DFT results

Calculations on GaInF4 (space group C2/m, No. 12) with r2SCAN meta-GGA yield a ρ of 4.97 g cm⁻³. Calculations on MoYN3 (space group P2_1/m, No. 11) with r2SCAN meta-GGA yield a ρ of 4.85 g cm⁻³. Calculations on Sb3O4F (space group P2/c) with r2SCAN meta-GGA yield a ρ of 5.64 g cm⁻³. Calculations on Bi4CaS7 (space group Cm, No. 8) with r2SCAN+rVV10 yield a ρ of 5.94 g cm⁻³. Calculations on DyPt2Si2 (space group I4/mmm) with r2SCAN meta-GGA (remark: elastically unstable) yield a ρ of 11.9 g cm⁻³. Calculations on RuCu3F8 (space group C2, No. 5) with r2SCAN meta-GGA yield a ρ of 4.64 g cm⁻³. Calculations on FeNaK3Cl6 (space group C2/m, No. 12) with r2SCAN+U+rVV10 (remark: elastically unstable) yield a ρ of 2.20 g cm⁻³. When FeNaK3Cl6 (rinneite, R-3c) is measured, the density is 2.35 g/cm³ (specific gravity). With r2SCAN+rVV10, we obtain for Rb8As2Se (space group Immm) a ρ of 3.60 g cm⁻³.